ωB97M-V/SMD//B3LYP-D4 with no outer waters gives Cu(C₂H₄NO₂)(H₂O)₄⁺ (aq) (octahedral, doublet, ligand bound by 1 amine N and 1 carboxyl O; ligand, in any protonation state: glycinate) a Cu–ligand Wiberg bond order (carboxyl O donor) of 0.24, a Wiberg bond index (WBI) for Cu–N(amine) of 0.26, a smallest Cu–O(water) Wiberg bond index (WBI) of 0.06 and a Cu–H₂O Wiberg bond order (highest value) of 0.16.